PBEsol+DMFT gives CrSn2 in P6222 (-0.75% biaxial strain in the (0001) plane) a largest lasting magnetic moment of any d shell in the paramagnetic regime of 3.174 μB and an instantaneous d-shell moment (maximum over sites) of 3.517 μB.

PBEsol predicts that TaNbSe$_{5}$ in Pm, no. 6 has a D(E) averaged from about 0.2 eV below to about 0.2 eV above E$_{F}$ of 0.595 states/eV per atom.

SevenNet-l3i5 (machine-learned potential) predicts that a two-dimensional (2D) nanosheet of TiSSe (+4% uniaxial strain in its plane, at right angles to a shortest lattice vector) has a min. optical phonon freq. at Γ (imag. as negative) of 98.54 cm-1.

HSE06 predicts that FeSbTe in P21/c (remark: doubtful) has an electron band mass of 0.95 m_e.

BLYP gives Ir$_{2}$Pt$_{7}$ in P-31m, no. 162 a D(E) averaged from about 0.2 eV below to about 0.2 eV above E$_{F}$ of 1.643 states/eV per atom.

AM05 predicts that Zr$_{2}$Au$_{4}$Cd$_{3}$ in C2/m, no. 12 has a computed energy gap of 0.00 eV.

MACE-MPA-0 (machine-learned potential) predicts that YbCoIn5 in P4/mmm has an E$_{form}$ of -0.23 eV atom⁻¹.

PBEsol predicts that Mn$_{2}$Pd$_{4}$InSn in R-3m, no. 166 (no spin) has a unit-cell edge length a of 4.388 angstrom, a unit-cell edge length c of 21.67 angstrom, a D$_{calc}$ of 10.61 g cm⁻³ and a ⟨d$_{NN}$⟩ of 2.645 angstrom.

r2SCAN+D3(BJ) gives ordered AlSeBr$_{0.25}$Cl$_{0.25}$I$_{0.5}$ in P1, no. 1 (on the lattice of Al4Te4BrClI2) a computed minimum direct band gap of 2.283 eV.

PET-OMat-S (machine-learned potential) gives Ti$_{2}$Tl$_{3}$ in Fdd2, no. 43 an E$_{form}$ of 0.22 eV atom⁻¹.

HSE06 predicts that Sr$_{2}$Cu$_{2}$O$_{5}$ in Pbam, no. 55 (-1% uniaxial strain along [001]) (remark: doubtful) has a computed energy gap of 0.58 eV.

PBEsol predicts that Li2ZnSiTe4 in I-4 has a D$_{calc}$ of 4.477 g cm⁻³, a ⟨d$_{NN}$⟩ of 2.590 angstrom, a unit-cell edge length a of 6.337 angstrom, a unit-cell edge length c of 11.41 angstrom and a mean distance d$_{avg}$ of the 4 nearest atoms from the Li site of 2.749 angstrom.